amorphous InGaZnO₄ quenched at 270 K/ps, O atom (bonded to 3 In and 1 Zn; 3.80 Å from the defect) at an O vacancy (charge +2; the missing O was bonded to 3 In and 1 Zn; nearest metals In at 1.8 Å, Zn at 2.2 Å, In at 2.4 Å, In at 2.6 Å and Zn at 3.3 Å) by DFT-r2SCAN (remark: such values missed their lab check; a learned potential made the glass; includes a lasting rearrangement of the glass) => ¹⁷O NMR quadrupolar coupling parameter C_Q 2.08 MHz, η (EFG) 0.75
hydroxyl-covered (0001) face of alpha-Al₂O₃ bearing 15.3 bridged OH groups per square nanometre, C atom (in C10H14IrO4; bonded to 3 H and C; one of 4 alike) of the adsorbed product of the step O-H* + Ir(acac)3 → O-Ir(acac)2* + Hacac, coverage 0.73 per nm² by r²SCAN ΔSCF on r²SCAN+rVV10 geometries (remark: its lab check passed, but had no case like this; the product may have lower forms) => carbon 1s ionisation energy referred to the adsorbate-free surface's vacuum level after calibration against a single measured line 289.32 eV
F-substituted R3m InGaZnO₄ (O-site fraction 1.56%, dopant density 7.7×10²⁰ cm⁻³), crystal with Ga and Zn in separate layers, periodic array of neutral dopants, site beside 1 Ga and 3 Zn, at the undoped r2SCAN lattice, site symmetry 3m, no spin-orbit coupling by DFT-r2SCAN (remark: not checked against measurements; another form is close in energy, and other methods may prefer it) => E_F − E_C (rigid-band approximation, undoped host at the same electron concentration) 1.000 eV, density of states at E_F with the host bands unperturbed and E_F shifted to give the same electron concentration 1.5e+21 per eV per cm³
β-Si₃N₄(0001) termination carrying 6.0 NH₂ + 6.0 NH per nm², Hf atom (bonded to 4 I, and to N of the surface) of intact adsorbed HfI4, coverage 0.67 per nm² by r²SCAN+rVV10 => shortest Hf–I bond 2.75 angstrom, longest Hf–I bond 2.81 angstrom, bond length between adsorbate Hf and surface N 2.20 angstrom, vertical offset Δz from the highest non-H atom of the pre-adsorption surface 2.2 angstrom
gaseous Sb(SiMe3)⁺, doublet, rearranged, cation of: (trimethylsilyl)antimony by r²SCAN-D4//ωB97X-D3(BJ) => electronic energy of the quartet relative to the doublet 0.25 eV
fluorinated monoclinic ZrO₂(-111) surface at a F coverage of 18.0 nm⁻², reaction Zr(C2H5)* + F* + Zn(C2H5)2(g) → Zr(C2H5)2* + ZnF(C2H5)(g) at a top Zr atom (originally bonded to already come out onto the surface, 6.4 Å from its site, and has 6 F), in a rebuilt form of the surface, 1.33 nm² cell by r²SCAN+rVV10 (remark: not checked against measurements; includes a rearrangement of the surface; the surface has many rebuilt forms, and lower ones may exist; the surface is metastable, as it has a lower form) => energy of reaction for ligand uptake 1.38 eV
Ru(0001) (clean), band of the scissor of CH2 bonded to C and three Ru (one mode per cell) at the reacting site before the step Et* + H* → C2H6 (earlier: C2H6 dissociates at a bond to H), 1.0 nm² cell by r²SCAN+rVV10 (remark: such values missed their lab check in r2SCAN+rVV10) => harmonic normal-mode frequency 1178 cm-1, harmonic wavenumber ν̃ of the deuterated analogue (D instead of H) 833 cm-1
ordered Sc₀.₁₂₅Al₀.₈₇₅N (space group Cm, #8), rhenium at the scandium position, an ordered alloy, with the pure elements as reservoirs by DFT-HSE06 (remark: a hybrid suits this metal reservoir poorly; not checked against measurements) => energy of formation for net charge 0 with the electron chemical potential at the VBM 6.86 eV, energy of formation for net charge -1 with the electron chemical potential at the VBM 11.33 eV, energy of formation for net charge -2 with the electron chemical potential at the VBM 16.14 eV